Computed values

Formula, Space group, Case, Theory, Remark, Result
NO on EtCp-precovered Rh(111) (1.9 EtCp/nm²), -, 1.57 nm² cell, r2SCAN+rVV10//rev-vdW-DF2, the same calculation in rev-vdW-DF2 missed its lab check on clean surfaces; the slab's lower magnetic state isn't used; the clean surface's cell may differ in width, change in adsorption energy from the clean surface (positive if weaker) -0.13 eV
α-Al2O3, -, "zinc–vacancy defect pair (Zn_Al–Va_Al), in its lowest form at each charge", HSE06 hybrid DFT, not checked against measurements, "relaxation volume (charge -2, Fermi level at the valence band top) 10.2 Å³; relaxation volume (charge -2, Fermi level at the conduction band bottom) -6.2 Å³"
bare Cu2O(111), -, "O atom (bonded to H and C) of intact adsorbed HCOOH, coverage 0.81 per nm²", r2SCAN ΔSCF on r2SCAN+rVV10 geometries, "its lab check passed, but had no case like this; another termination may be more stable; the surface is metastable, as it has a lower form; partly dissociated, with a bond stretched by over 18%; includes a rearrangement of the slab; less sure, as electrons probably drifted into a level that the hole pulls down", "core-level O 1s binding energy (from the vacuum level of the adsorbate-free surface, calibrated to one measured line) 537.91 eV; core-level O 1s binding-energy shift (relative to the substrate's own line) 2.17 eV; final-state (screening) part of the O 1s shift (relative to the substrate's own line) 1.97 eV"
substitutional Sc on one Si site 4.4 Å below the Si-terminated (112) surface of tetragonal WSi2, -, -, r2SCAN+rVV10 on rescaled rev-vdW-DF2 geometries, the same calculation in rev-vdW-DF2 missed its lab check on pure metals, "substitution energy (Sc taken from solid Sc, Si returned to solid Si) 1.08 eV"
β-Si3N4, P6_3/m, "magnesium–silicon defect pair (Mg_Si–Si_N), charge -2, spin 1/2, on the N site with 3 Si at a mean 1.74 Å, about Cs symmetry, nucleus: Si with 3 N at 1.76 to 1.78 Å and 1 Si at 2.21 Å, 2.21 Å from the atom with the most spin, mean of 2 alike", HSE06 hybrid DFT, -, net spin on the atom (in its Voronoi cell) 0.035 electrons; net s spin on the atom (in its PAW sphere) -0.002 electrons; net p spin on the atom (in its PAW sphere) -0.001 electrons; net d spin on the atom (in its PAW sphere) 0.008 electrons
Zr2Si, I4/mcm, "chemical (antisite) disorder, long-range order parameter 0.74, where 1 is ordered and 0 random", GGA-PBEsol, -, shortest distance from Si to the nearest Si 2.35 Å; shortest distance from Si to the nearest Zr 2.51 Å; shortest distance from Zr to the nearest Zr 2.64 Å
m-HfO2, -, "nitrogen–titanium defect pair (N_O–Ti_Hf), charge +2, spin 1/2, on the O site with 3 Hf at a mean 2.08 Å, about C1 symmetry, nucleus: Hf with 6 O at 2.04 to 2.23 Å and 1 N at 2.34 Å, 2.34 Å from the atom with the most spin", HSE06 hybrid DFT, hardly checked against measurements for such a metal; the isotropic part lacks core polarization, isotropic ¹⁷⁷Hf hyperfine coupling a -11.1 MHz; axial ¹⁷⁷Hf hyperfine coupling b (A∥ = a + 2b) -0.49 MHz
reaction Al(acac)I* → Al(acac)* + I* on Al-terminated NiAl(100), -, acac: acetylacetonate, r2SCAN+rVV10//rev-vdW-DF2, this method puts whole depositions too far uphill, reaction energy (each species adsorbed separately) 0.32 eV
Al2O3 on the cation-terminated In0.5Ga0.5As(001) surface, -, "O vacancy (charge 0; 0.8 Å into the amorphous Al2O3 from the interface; nearest its centre are In at 1.4 Å, Al at 1.9 Å and O at 2.8 Å) in a stack", PBEsol on HSE06 geometries, atoms' shifts narrowly missed their lab check; one small model of the interface; the alloy is an ordered stand-in; atoms move off their sites, "initial-state O 1s binding-energy shift caused by the defect (one atom 3.3 Å from the defect's centre, the higher in value of 2 sorts there) 0.58 eV; initial-state O 1s binding-energy shift caused by the defect (one atom 3.4 Å from the defect's centre) 0.14 eV; initial-state As 3d binding-energy shift caused by the defect (mean over 2 atoms 3.5 Å from the defect's centre) -0.21 eV; initial-state O 1s binding-energy shift caused by the defect (one atom 3.6 Å from the defect's centre) -0.62 eV; initial-state Al 2p binding-energy shift caused by the defect (one atom 3.9 Å from the defect's centre) 0.37 eV; initial-state O 1s binding-energy shift caused by the defect (one atom 3.9 Å from the defect's centre) 0.06 eV"
"SiO2 (amorphous, surface OH: 4.1 nm⁻²)", -, "gain peak (mostly the O-H stretch of hydrogen-bonded OH bonded to Si; the lower in wavenumber of 2 such) in the infrared difference spectrum (after less before, reacting groups only, field normal to the surface, 20 cm-1 line width) of the step O-H* + O-Hf(C5H5)(NMe2)2* → (O)2Hf(C5H5)(NMe2)* + HNMe2 (earlier: HfCp(NMe2)3 binds at O-H and loses NMe2 as HNMe2), 1.5 nm² cell", r2SCAN+rVV10, "such values missed their lab check in r2SCAN+rVV10; one small patch, and a learned potential made the glass; the product may have lower forms", harmonic wavenumber 3171 cm-1
TiN, Fm-3m, "(100) cleavage with V replacing Ti atoms at the fracture plane, 2.79 V per nm² or 1 per 4 primitive cells of the plane, neutral cell, cut between atomic planes 2.12 Å apart, with Ti and N outermost on both sides, with V on the relaxed surface after cleaving", r2SCAN meta-GGA, -, work function (of the face with V) 2.84 eV
clean (111) surface of iridium, -, "C atom (in C8H20N2Si; bonded to N and 3 C; C-N 1.49 Å, C-C 1.53 Å) of reacted SiH2(NHtBu)2 (split into C8H20N2Si (on Ir) and 2 × H (on Ir)), coverage 0.63 per nm²", r2SCAN+rVV10, other products may be lower, height above the adsorbate-free surface's top heavy atom 4.1 Å